gas-phase formation of MoCl2F2 and HCl from MoCl3F and HF by protonolysis
functional: PW6B95-D3(BJ)//ωB97X-D3(BJ)
remark: the same calculation in ωB97M-V missed its lab check on activation energies
enthalpy barrier at 298 K with respect to the free reactants on the triplet potential energy surface: 41.5 kJ/mol

gas-phase oxidative addition Ru(cymene) + H2S → RuH(cymene)(SH), cymene: p-cymene
functional: r2SCAN-D4//ωB97X-D3(BJ) (ωB97X-V for some structures)
remark: the same calculation in ωB97M-V missed its lab check on activation energies
enthalpy barrier at 298 K with respect to the free reactants on the triplet potential energy surface: -108.8 kJ/mol

silyl-transfer reaction SiH2I2 + Si2Cl6 → SiH2ISiCl3 + SiCl3I in the gas phase
functional: r2SCAN-D4//ωB97X-D3(BJ)
remark: not checked against measurements; a lower saddle may exist
enthalpic barrier at 298 K from infinitely separated reactants along the singlet reaction path: 289.4 kJ/mol

the gas-phase ligand exchange SiCl(CH3)3 + GeH4 → SiHCl(CH3)2 + GeH3CH3
functional: PBE0-D3(BJ)//ωB97X-D3(BJ)
remark: not checked against measurements
enthalpic barrier at 298 K from infinitely separated reactants along the singlet reaction path: 299.2 kJ/mol